Simulation summary

Co$_{2}$PdPtNi$_{5}$ [P-1], P-1 chemical order, 100% hetero-pairs by r2SCAN → mass density 11.20 g cm⁻³, average nearest-neighbor distance 2.471 Å, unit-cell edge length a 5.677 Å, unit cell dimension b 6.740 Å, cell length c 6.765 Å
Sr2PtCoSi2 [P-4m2], +1.6% biaxial strain in the (001) plane by r2SCAN (remark: doubtful) → strain energy per atom 4.053 meV/atom